Crystal  Space group  Case  Theory  Remark  Result
(100)-oriented PdFeOTe surface  P4/nmm, no. 129  5.8 Å film  GGA-PBEsol  -  E_vac − EF 4.5 eV
La3Ni2Si3  Cmcm  (010) surface, 10.9 Å film  LDA  -  theoretical E_gap 0.0 eV
RbEuS2  R-3m  Sb substituting for S, 1 in 14  GGA-PBEsol  -  DOS within ~0.4 eV of EF 1.885 states/eV per atom; spin polarization near EF 98.18 %; M_tot per cell 47 Bohr magnetons; highest spin moment of any atom 6.578 Bohr magnetons
(100)-oriented Ag2SiS3 surface  Cmc2_1, no. 36  11.4 Å film  GGA-PBEsol  -  EA 4.0 eV
In6GaBi  P4/mmm, no. 123  Cd incorporated on the In sublattice (next to 4 Ga and 8 In), 1 in 24  r²SCAN  doubtful  energy of substitution 0.0 eV
ZrGe2Si3N8  Imm2, no. 44  O incorporated on the N sublattice (next to 1 Ge and 3 Si), 1 in 16  r²SCAN  -  energy of substitution -0.9 eV
HfZrCSi  P4/mmm, no. 123  -  HSE  -  theoretical E_gap 0.0 eV
(100)-oriented NbW3Mo6 surface  P2_1/m, no. 11  14.9 Å film  r2SCAN+SOC  doubtful: it includes the strain energy of another functional's geometry  surface energy 3.4 J m-2
Nb3Zn  Pm-3n, no. 223  neutral C in an interstitial position, 32-atom cell  HSE  -  DOS within ~0.4 eV of EF 0.794 states/eV per atom
(110)-oriented Ra2TlTaO6 surface  Fm-3m, no. 225  9.0 Å film  HSE  -  theoretical smallest direct gap 1.756 eV
PdAuIn2  Fm-3m, no. 225  -  r2SCAN+rVV10  -  atomic volume 18 Å³/atom
ordered ReSe0.5Te1.5  P-1, no. 2  -  LDA  doubtful: it includes the strain energy of another functional's geometry  formation energy per atom -0.2 eV atom⁻¹
CrAg3S4  I-42m, no. 121  As incorporated on the S sublattice, 1 in 16  GGA-PBEsol  -  DOS within ~0.4 eV of EF 0.385 states/eV per atom; spin polarization near EF 48.46 %; M_tot per cell 3.207 Bohr magnetons; highest spin moment of any atom 1.183 Bohr magnetons
(101)-oriented Sr2Sb2Te surface  I4/mmm, no. 139  4.2 Å film  HSE  -  EA 2.7 eV
CsBiSTe  R3m, no. 160  neutral vacancy on the S sublattice, 28-atom cell, from the pure elements  r²SCAN  -  defect formation enthalpy ΔHf 2.5 eV
MnSe  I-4m2  Al substituting for Mn, 1 in 16  LDA  doubtful: the moment doesn't fit the electron count, so bands are partly filled on this k-mesh  M_tot per cell 4.372 Bohr magnetons; highest spin moment of any atom 4.522 Bohr magnetons